DFT results

When a-Hf<sub>0.61</sub>Si<sub>0.39</sub>O<sub>1.357</sub>N<sub>0.429</sub> is calculated with r2SCAN+rVV10 (remark: a learned potential made the glass), the density is 7.229 g/cm³, the Young's modulus is 138 GPa, the mean coordination of the cations is 5.35, the mean bond length is 1.991 Å and the formation energy is -2.90 eV/atom.
When amorphous 81SiO<sub>2</sub>·19CaO is calculated with DFT (r2SCAN) (remark: a learned potential made the glass), the static dielectric constant is 5.21.
We ran r2SCAN with HSE06's shift on amorphous Zn77Al23 oxide (remark: a learned potential made the glass) and found that its refractive index at 633 nm is 1.909.
We ran DFT (r2SCAN) on amorphous Co62B21Ta17 (remark: a learned potential made the glass) and found that its density is 10.72 g/cm³, its mean coordination is 11.9, its mean bond length is 2.475 Å and its formation energy is -0.0591 eV/atom.
We ran DFT (r2SCAN) on amorphous Al36Si35Sc29 oxynitride with 21% N (remark: a learned potential made the glass) and found that its formation energy is -2.772 eV/atom.
We ran r2SCAN+rVV10 on amorphous 25Al<sub>2</sub>O<sub>3</sub>·41.2MgO·33.8HfO<sub>2</sub> (remark: a learned potential made the glass) and found that its density is 5.310 g/cm³, its Young's modulus is 144 GPa, its mean coordination of the cations is 5.12, its mean bond length is 1.973 Å and its formation energy is -3.30 eV/atom.
When amorphous 70.1HfO<sub>2</sub>·19.5Ta<sub>2</sub>O<sub>5</sub>·10.4Nb<sub>2</sub>O<sub>5</sub> is calculated with r2SCAN+rVV10 (remark: a learned potential made the glass), the density is 8.225 g/cm³, the Young's modulus is 123 GPa, the mean coordination of the cations is 6.28, the mean bond length is 2.058 Å and the formation energy is -3.35 eV/atom.
We ran r2SCAN+rVV10 on amorphous 56.8ZnO·16In<sub>2</sub>O<sub>3</sub>·19.8GeO<sub>2</sub>·7.4Ga<sub>2</sub>O<sub>3</sub> (remark: a learned potential made the glass) and found that its density is 5.846 g/cm³, its Young's modulus is 101 GPa, its mean coordination of the cations is 4.72, its mean bond length is 2.007 Å and its formation energy is -1.73 eV/atom.
We ran r2SCAN+rVV10 on a-Ge<sub>31</sub>Sb<sub>19</sub>Te<sub>6</sub>Se<sub>44</sub> (remark: a learned potential made the glass) and found that its density is 5.029 g/cm³, its Young's modulus is 26.0 GPa, its mean coordination is 2.86, its mean bond length is 2.568 Å and its formation energy is -0.105 eV/atom.
We ran DFT (r2SCAN) on a-Si<sub>0.74</sub>Y<sub>0.26</sub>O<sub>1.733</sub>N<sub>0.091</sub> (remark: a learned potential made the glass) and found that its formation energy is -3.003 eV/atom.
We ran r2SCAN+rVV10 on a-Zr<sub>0.8</sub>Mg<sub>0.12</sub>Sr<sub>0.08</sub>O<sub>1.377</sub>N<sub>0.282</sub> (remark: a learned potential made the glass) and found that its density is 5.176 g/cm³, its Young's modulus is 125 GPa, its mean coordination of the cations is 6.13, its mean bond length is 2.176 Å and its formation energy is -3.20 eV/atom.
We ran r2SCAN with HSE06's shift on a-Al<sub>0.34</sub>Ca<sub>0.34</sub>Si<sub>0.32</sub>O<sub>0.89</sub>N<sub>0.4</sub> (remark: a learned potential made the glass) and found that its theoretical Tauc gap is 4.90 eV and its refractive index at 633 nm is 1.779.
We ran DFT (r2SCAN) on amorphous 63SiO<sub>2</sub>·22MgO·15ZrO<sub>2</sub> (remark: a learned potential made the glass) and found that its static dielectric constant is 6.45.
We ran r2SCAN+rVV10 on amorphous 86HfO<sub>2</sub>·9TiO<sub>2</sub>·5SiO<sub>2</sub> (remark: a learned potential made the glass) and found that its density is 8.689 g/cm³, its Young's modulus is 149 GPa, its mean coordination of the cations is 6.32, its mean bond length is 2.082 Å and its formation energy is -3.66 eV/atom.
When amorphous Al67Hf17La16 oxide is calculated with r2SCAN+rVV10 (remark: a learned potential made the glass), the density is 4.999 g/cm³, the Young's modulus is 128 GPa, the mean coordination of the cations is 5.15, the mean bond length is 2.019 Å and the formation energy is -3.42 eV/atom.
We ran a learned potential on amorphous 74.2SiO<sub>2</sub>·25.8Y<sub>2</sub>O<sub>3</sub> and found that its density is 3.502 g/cm³, its number density is 72.13 atoms/nm³ and its mean coordination of the cations is 5.042.
When amorphous 69.5Al<sub>2</sub>O<sub>3</sub>·30.5TiO<sub>2</sub> is calculated with r2SCAN with HSE06's shift (remark: a learned potential made the glass), the theoretical Tauc gap is 4.29 eV and the refractive index at 633 nm is 1.816.
We ran r2SCAN with HSE06's shift on a-As<sub>35</sub>Te<sub>24</sub>Se<sub>41</sub> (remark: a learned potential made the glass; this method failed a lab check: Tauc gap, between like materials) and found that its theoretical Tauc gap is 1.05 eV.
We ran r2SCAN+rVV10 on a-Si<sub>0.7</sub>B<sub>0.16</sub>Mg<sub>0.14</sub>O<sub>1.251</sub>N<sub>0.353</sub> (remark: a learned potential made the glass) and found that its mean bond length is 1.689 Å and its formation energy is -2.43 eV/atom.
When amorphous Zr35Mg26La24Hf15 oxide is calculated with r2SCAN with HSE06's shift (remark: a learned potential made the glass), the theoretical Tauc gap is 5.40 eV and the refractive index at 633 nm is 2.033.
We ran r2SCAN+rVV10 on a-Ga<sub>13</sub>Ag<sub>9</sub>As<sub>22</sub>Se<sub>56</sub> (remark: a learned potential made the glass) and found that its density is 4.970 g/cm³, its Young's modulus is 24.5 GPa, its mean coordination is 3.05, its mean bond length is 2.489 Å and its formation energy is -0.212 eV/atom.
When a-Si<sub>52</sub>N<sub>31</sub>H<sub>17</sub> (2.499 g/cm3) is calculated with DFT (r2SCAN) (remark: a learned potential made the glass), the static dielectric constant is 10.2.
We ran DFT (r2SCAN) on amorphous Zr60Sr40 oxide (remark: a learned potential made the glass) and found that its static dielectric constant is 20.3.
We ran r2SCAN+D3 on amorphous Ge17Si15As10Te58 (remark: a learned potential made the glass) and found that its theoretical gap without tail states is 1.13 eV.